| Crystal | Case | Functional | Remark | Result |
|---|---|---|---|---|
| Ag-doped Σ9 (114)[1$\bar{1}$0] symmetric tilt grain boundary of fcc Cu | 1.08 nm² per solute atom | DFT (PBEsol) | only its sign in r2SCAN was checked against measurements | change in Griffith work of interfacial separation per solute atom (Rice-Wang, negative if embrittling), solute kept at the site where cleavage finds it -0.13 eV |
| Ni segregant at the Σ3 (111)[1$\bar{1}$0] STGB in bcc Mo | 0.69 nm² per solute atom | RPBE | only its sign in r2SCAN was checked against measurements | effect of solute on work of separation, per solute atom, Rice-Wang (positive = cohesion-enhancing, negative = embrittling), ground-state solute site on either fracture surface 0.17 eV |
| hcp-Ru STGB (11$\bar{2}$2)[1$\bar{1}$00] with Mn solute | 0.95 nm² per solute atom | DFT (PBEsol) | only its sign in r2SCAN was checked against measurements | effect of solute on work of separation, per solute atom, Rice-Wang (positive = cohesion-enhancing, negative = embrittling), ground-state solute site on either fracture surface -0.36 eV |